## (101)-oriented alpha-cristobalite SiO2 with 4.9 Q3 Si-OH surface sites per nm², band of the bend of OH bonded to Si (mixed with the Si-O stretch of OH bonded to Si; motion of the slab's own bonds; the lower in wavenumber of 2 such; 2 modes per cell) at the reacting site after the step Hf-O-H* + HfCl4 → Hf-O-HfCl3* + HCl (earlier: HfCl4 binds at O-H and loses Cl as HCl, then H2O replaces the grafted group's Cl with OH, releasing HCl (three times)), 1.6 nm² per periodic cell
r²SCAN+rVV10 results
remark: not checked against measurements; the product may have lower forms
IR intensity per cell with the field normal to the surface: 68 km/mol

## Si(001)-(2×1) surface terminated with hydrogen except at the reaction site, band of the bend of CH bonded to C and Si (the lower in wavenumber of 2 such; one mode per cell) at the reacting site after the step C2H2(g) → C2H2* (at the two atoms of one dimer (bare Si and bare Si)), 2.4 nm² per periodic cell
rev-vdW-DF2 results
remark: not checked against measurements; the product may have lower forms
IR intensity per cell with the field normal to the surface: 0.1 km/mol

## β-Si3N4(0001) surface terminated with 6.0 NH2 and 6.0 NH per nm², band of the C-C stretch of CH bonded to two C (mixed with the bend of CH bonded to two C; the highest in wavenumber of 3 such; 2 modes per cell) at the reacting site after the step N-H* + SiPh(OMe)3 → N-SiPh(OMe)2* + MeOH, 1.5 nm² per periodic cell
r²SCAN+rVV10 results
remark: not checked against measurements; the product may have lower forms
IR intensity per cell with the field normal to the surface: 0.2 km/mol

## bare amorphous InGaZnO4, band of the umbrella of CH3 bonded to Al (the higher in wavenumber of 2 such; one mode per cell) at the reacting site before the step AlMe2* → AlMe* + Me* (earlier: AlMe3 monomer dissociates at its bond to Me), 1.2 nm² cell
rev-vdW-DF2 results
remark: not checked against measurements; one small patch, and a learned potential made the glass
IR intensity per cell with the field normal to the surface: 0.0 km/mol